formula  case  functional  remark  result
MeC(NMe)2* + CH3CH2OH* → MeC(NMe)(NHMe)* + CH3CH2O* on Cu(111)  HMe-amd: N,N'-dimethylacetamidine, Me-amd: N,N'-dimethylacetamidinate  rev-vdW-DF2  not checked against measurements  ΔE of reaction with adsorbates at infinite separation -0.12 eV
Zn–F bond cleavage in adsorbed ZnF on Mo(110), leaving Zn* and F*  -  RPBE//rev-vdW-DF2  this method puts whole depositions too far uphill  ΔE of reaction with adsorbates at infinite separation -0.25 eV
amorphous Ta2O5 surface bearing 4.7 OH groups per nm²  reaction [C2H3O2]H* + HfCl4 → [C2H3O2]HfCl3* + HCl at a full inhibitor layer of acetic acid (bound by AcOH + OH* → C2H3O2* + H2O; 3.9 per nm²), 1.27 nm² supercell  rev-vdW-DF2//r²SCAN+rVV10  not checked against measurements; one patch of a glass that a learned potential made; the slab has a lower form  final-state energy with products adsorbed, relative to reactants at infinite separation -0.59 eV; reaction energy between isolated reactants and isolated products -0.30 eV
amorphous Si3N4 with 4.3 NH2 and 4.3 NH per nm²  reaction [C5H7O2]* + Ru(chd)(CO)3 → [C5H7O2]Ru(chd)(CO)2* + CO (Ru(chd)(CO)3 = tricarbonyl(1,3-cyclohexadiene)ruthenium) at a full inhibitor layer of acetylacetone (enol) (bound by Hacac + NH2* → C5H7O2* + NH3; 3.4 per nm²), 1.16 nm² cell  optB88-vdW//r²SCAN+rVV10  not checked against measurements; its edge-sharing tetrahedra may be unusually reactive; one patch of a glass that a learned potential made; the slab has a lower form  final-state energy with products adsorbed, relative to reactants at infinite separation 0.39 eV; reaction energy between isolated reactants and isolated products 0.63 eV
cleavage of adsorbed CH3CH2CH2 into adsorbed CH3CHCH2 and one H adatom on the Si-terminated (021) face of TiSi2 in the C49 structure (lattice constants ordered a < c < b)  -  rev-vdW-DF2  not checked against measurements  ΔE of reaction with adsorbates at infinite separation 0.35 eV
surface reaction COH_ads → CO_ads + H_ads on single-crystal Ru(10-11)  -  r²SCAN+rVV10//rev-vdW-DF2  not checked against measurements  ΔE of reaction with adsorbates at infinite separation -0.64 eV
the reaction AlCpI* → AlI* + (Cp)* on Al-terminated θ-CuAl2(001)  -  optB88-vdW//rev-vdW-DF2  this method puts whole depositions too far uphill  ΔE of reaction with adsorbates at infinite separation 0.00 eV
alpha-cristobalite SiO2 (101) surface, single silanol coverage 4.9 /nm²  reaction O-GaEt2* → O-GaHEt* + CH2=CH2 (β-hydride elimination; following O-H* + GaEt3 → O-GaEt2* + C2H6; the grafted Ga is bonded to one O and one OH of the surface), 1.63 nm² surface cell  HSE06-D3(BJ)//r²SCAN+rVV10  not checked against measurements  E_rxn to fully separated products 1.85 eV; reaction energy to the separated products at the best site found 1.47 eV; ΔEr to the adsorbed product state, prior to desorption 1.39 eV; energy of desorption of the gaseous product 0.46 eV